DFT results

formula  symmetry  functional  result
monoclinic TcCe3I3  P21/m  r2SCAN+rVV10  E_f -1.05 eV/atom
monoclinic BiRb3Cl6  P21/c  r2SCAN+rVV10  hole effective mass along b 5.1 m₀; hole eff. mass (11° from ab-plane normal) 5.5 m₀; hole eff. mass (11° from a) 6.9 m₀
monoclinic GaIn2Tl3I6  C2/m  r2SCAN+rVV10  volume per atom 40.3 Å3/atom
monoclinic GdDyO4H2  Pm  r²SCAN  electron effective mass along b 0.49 m₀; electron effective mass along [100] 0.63 m₀; me* (⊥ ab) 0.71 m₀